Rh₂Ge₃Te₃(010) in P1 | r2SCAN+rVV10 (remark: may be polar) | E_surf 0.86 J/m2
Zn₃Cs₂Se₄(123) in Ibam | r2SCAN+rVV10 | E_surf 0.38 J/m2
MoO₃(21-30) in P-62m | r2SCAN (remark: may be polar) | E_surf 0.48 J/m2
LiCsSe(001) in P4/nmm | r2SCAN+rVV10 | E_surf 0.18 J/m2
MAX-phase GaZr₂C(10-10) | r2SCAN | E_surf 1.72 J/m2
double perovskite TaGaCa₂O₆(112) | r2SCAN | E_surf 1.42 J/m2
BiCaLi₇(10-11) in P3m1 | r2SCAN+rVV10 | E_surf 0.53 J/m2
CsYIr4Si4 in P4/mmm, (001) surface | r2SCAN | E_surf 0.35 J/m2
ScRuCuTe in F-43m, (210) surface | r2SCAN+rVV10 (remark: perhaps lowered by a distortion) | E_surf 0.75 J/m2
Al₄PtSr(101) in Pmma | r2SCAN | E_surf 1.07 J/m2
AlKAs₂S₅(-111) in P1 | r2SCAN | E_surf 0.28 J/m2
Zr₃YN₅(001) in Cm | r2SCAN | E_surf 1.31 J/m2
W₆HfO₁₂(11-20) in R-3 | r2SCAN | E_surf 0.80 J/m2
Sc2CoRhGe2 in P21/m, (101) surface | r2SCAN | E_surf 1.45 J/m2
Mo₁₄K₄N₂₁(0001) in P-6 | r2SCAN | E_surf 0.70 J/m2
Al₂GaTa(110) in I4/mmm | r2SCAN | E_surf 1.85 J/m2
Nb6I13F in Aea2, (031) surface | r2SCAN+rVV10 (remark: may be polar) | E_surf 0.19 J/m2
Al₄SiCN₄(0001) in R3m | r2SCAN (remark: may be polar) | E_surf 3.43 J/m2
Pd4Au2Hg2Sb in Cmmm, (150) surface | r2SCAN | E_surf 0.73 J/m2
YAuS2 in R-3m, (01-12) surface | r2SCAN | E_surf 0.43 J/m2
NiTa(101) in P4/nmm, without spin polarization | r2SCAN | E_surf 3.04 J/m2
HfNiLa₂O₆(11-2) in P2₁/c | r2SCAN+U | E_surf 1.27 J/m2
K3Na9BiNb3O16 in R3m, (02-21) surface | r2SCAN (remark: may be polar) | E_surf 0.40 J/m2
AlPt₂La(10-12) in P6₃/mmc | r2SCAN | E_surf 1.25 J/m2